{"formula": "SrSi4O9", "sg": "C2", "xc": "mBJ", "calculated Eg^dir [eV]": 7.277}
{"formula": "kesterite Ag2ZnGeS4", "sg": "I-4", "case": "on the lattice of Ag2ZnSiS4", "measured": "unstrained Ag2ZnGeS4 (tetragonal, I-42m): band gap = 2.5 eV", "xc": "HSE06", "calculated Eg^dir [eV]": 2.255}
{"formula": "CsCuS", "sg": "P6_3/mmc", "xc": "TASK", "calculated Eg^dir [eV]": 1.797}
{"formula": "LiK3S2", "sg": "P-4m2", "xc": "GAM", "calculated Eg^dir [eV]": 2.438}
{"formula": "BaPb2Br5Cl", "sg": "Cm", "xc": "HSE06", "calculated Eg^dir [eV]": 4.281}
{"formula": "In2O3", "sg": "C2/m", "measured": "In2O3 (cubic, Ia-3): band gap = 2.8 eV", "xc": "evGW@r²SCAN", "calculated Eg^dir [eV]": 2.160}
{"formula": "BeHg2ZnTe4", "sg": "Pmm2", "xc": "evGW0@r²SCAN", "calculated Eg^dir [eV]": 1.242}
{"formula": "Al6N5P", "sg": "P31m", "case": "(0001) plane strained biaxially by -2.4%", "xc": "HSE06", "calculated Eg^dir [eV]": 4.528}
{"formula": "Cs2NaRhF6", "sg": "Fm-3m", "case": "(001) biaxial strain, ε∥ = +4.5%, ε⊥ = 0", "xc": "LDA", "calculated Eg^dir [eV]": 1.796}
{"formula": "BSF", "sg": "R3m", "case": "fixed BSeF cell", "xc": "r²SCAN+rVV10", "calculated Eg^dir [eV]": 4.295}
{"formula": "Hg2Mn2S3Te", "sg": "Pm", "xc": "HSEsol", "calculated Eg^dir [eV]": 0.644, "largest atomic spin magnetic moment [μ_B]": 4.391}
{"formula": "AlB2N3", "sg": "P6_3mc", "case": "(0001) plane strained biaxially by -1%", "xc": "HSE06", "calculated Eg^dir [eV]": 6.506}
{"formula": "Zn5Se4Te", "sg": "I-4m2", "xc": "HSEsol", "calculated Eg^dir [eV]": 2.022}
{"formula": "RbYSe2", "sg": "R3m", "case": "on the lattice of KYSe2", "xc": "HSE06", "calculated Eg^dir [eV]": 3.746}
{"formula": "ferroelectric LiTaO3", "sg": "R3c", "case": "+3% biaxial strain in the (0001) plane", "measured": "unstrained LiTaO3 (R3c): smallest direct gap = 4.9 eV (298 K)", "xc": "vdW-DF-cx", "calculated Eg^dir [eV]": 3.545}
{"formula": "ZrPt2SSe5", "sg": "Cm", "xc": "HISS", "calculated Eg^dir [eV]": 1.657}
{"formula": "CsCaP", "sg": "P4/nmm", "xc": "BEEF-vdW", "calculated Eg^dir [eV]": 1.935}
{"formula": "Y2S3", "sg": "Fddd", "measured": "Y2S3 (monoclinic, P21/m): band gap = 2.58 eV", "xc": "HSE06", "calculated Eg^dir [eV]": 2.797}
{"formula": "CaN2Cl2", "sg": "C2/m", "case": "(001) plane strained biaxially by +0.8%", "xc": "HSE06+D3", "calculated Eg^dir [eV]": 7.309, "energy relative to the unstrained structure [meV per atom]": 0.199, "⟨σ∥⟩ (tension positive) [GPa]": 0.295}
{"formula": "TlHSe", "sg": "P-1", "xc": "RS-DDH", "calculated Eg^dir [eV]": 1.438}
{"formula": "Mg2ZnCdHf2O8", "sg": "Imm2", "xc": "PBE0", "calculated Eg^dir [eV]": 5.408, "isotropic shear modulus μ (Hill approximation) [GPa]": 63.78, "Hill Young's modulus EH [GPa]": 167.1, "isotropic Poisson ratio (VRH)": 0.310, "longitudinal acoustic velocity (polycrystalline average) [km s⁻¹]": 5.806, "polycrystalline transverse sound velocity [km s⁻¹]": 3.047}
{"formula": "Pb3S2Se", "sg": "Cmc2_1", "case": "fixed Hg3S2Se cell", "xc": "r²SCAN", "calculated Eg^dir [eV]": 0.368}
{"formula": "Sb2O3", "sg": "P21/c", "case": "-1.2% biaxial strain in the (010) plane", "measured": "unstrained Sb2O3 (orthorhombic, Pccn): optical gap = 3.3 eV", "xc": "evGW0@r²SCAN", "calculated Eg^dir [eV]": 3.740}
{"formula": "ScGaAl2N4", "sg": "P3m1", "case": "-1% [0001] uniaxial strain", "xc": "LDA", "calculated Eg^dir [eV]": 3.082}